First-principles data

crystal & symmetry & functional & bulk elastic modulus [GPa] \\
\hline
Ta3Zr2C3N & P3m1 & r2SCAN meta-GGA & 270 \\
SnW2VTa4S2 & P4/mmm & r2SCAN meta-GGA & 114 \\
GaTm4Te3 & P2/c & DFT (PBEsol) & 65 \\
BiY3O6 & P-1 & r2SCAN meta-GGA & 67 \\
Ir2Ba7O13 & C2 & r2SCAN meta-GGA & 75 \\
SnCuCsSe3 & C2/c & r²SCAN+rVV10 & 28 \\
VO5As & P4/n & r²SCAN+D4 & 49 \\
Sn3InNaSe2S6 & P-3m1 & r²SCAN+rVV10 & 31 \\
Sc2AuAgO4 & Pbcm & r²SCAN+rVV10 & 146 \\
HfBaAs2 & R-3m & r²SCAN+rVV10 & 72 \\
CrRhO3 & R-3 & r²SCAN+U & 240 \\
Nb2TaN3 & P-62m & r2SCAN meta-GGA & 341 \\
W8RuLu15O48 & P2 & r2SCAN meta-GGA & 178 \\
HgCd2SeS2 & Cmc21 & r²SCAN+rVV10 & 59 \\
SnCd30Se16S16 & Cm & r²SCAN+rVV10 & 52 \\
Cs2Rb2Ge4Nb2O15 & C2 & r2SCAN meta-GGA & 50 \\